Simulation summary

compound	system	method	remark	result
H_i in a melt-quenched a-InGaZnO4 model, dT/dt = -270 K/ps during the quench	Fermi level at the conduction band edge, relative to ½H2	HSE06 (relaxed in HSE06)	a learned potential made the glass; not checked against measurements	formation energy standard deviation among defect sites, charge +1 0.25 eV; standard deviation of the formation energy over sites in charge state -1 (only hydride configurations counted for charge -1) 0.35 eV
α-cristobalite SiO2(101) surface with 4.9 single silanol groups per nm²	band of the antisymmetric Ru-C stretch of CH bonded to two C and Ru (mixed with the skeletal bend at CH bonded to two C and Ru; one mode per cell) at the reacting site after the step O-H* + Ru(EtCp)(dmpd) → O-Ru(EtCp)* + Hdmpd (dmpd = 2,4-dimethylpentadienyl), lateral cell size 1.6 nm²	rev-vdW-DF2	such values missed their lab check in r2SCAN+rVV10; the product may have lower forms	ω_harm 476 1/cm
non-crystalline HfO2 with 6.7 surface OH groups per square nanometer	(cyclopentadienyl)trimethoxohafnium adsorbed on a full inhibitor layer of bis(dimethylamino)dimethylsilane (bound by SiMe2(NMe2)2 + H* → SiC4H12N* + C2H7N; 1.7 per nm²), less one molecule per cell,, lateral cell area: 1.19 nm²	optB88-vdW//r2SCAN+rVV10	not checked against measurements; one patch of a glass that a learned potential made	E_ads of the molecule (negative = bound) -1.99 eV
1 ML H(fcc)/Ru(0001)	O atom (in C3H2CoNO4; bonded to C; one of 3 alike) of reacted Co(CO)3(NO) (turned into C3HCoNO4 (with H from the slab, on H and Ru)), coverage 0.99 × 10¹⁴ cm⁻²	RPBE ΔSCF on r2SCAN+rVV10 geometries	not checked against measurements; other products may be lower; a charge-transfer final state, so the main line may lie higher	BE(O 1s) + Φ(adsorbate-free surface) − BE(O 1s, O bonded to C in Co(CO)3(NO) gas) -1.98 eV